Crystal & Space group & Method & Result \\
\hline
MnPtAu2 & I4/mmm, No. 139 & r²SCAN & V_zz(Pt) 8.19 ×10²¹ V/m²; (V_xx − V_yy)/V_zz at the Pt site 0.00 \\
Sc6IrAs2 & P-62m, No. 189 & r²SCAN & V_zz(Ir) 20.9 ×10²¹ V/m²; (V_xx − V_yy)/V_zz at the Ir site 0.00; unsigned quadrupole coupling constant (QCC) of Ir 413 MHz; highest nuclear quadrupole resonance frequency of iridium 206 MHz \\
SrIr4In8 & I4/mmm & r²SCAN & V_zz(Ir) -10.9 ×10²¹ V/m²; (V_xx − V_yy)/V_zz at the Ir site 0.07 \\
PtCu6Zn2 & C2/m, No. 12 & r²SCAN & V_zz(Pt) -6.85 ×10²¹ V/m²; (V_xx − V_yy)/V_zz at the Pt site 0.77 \\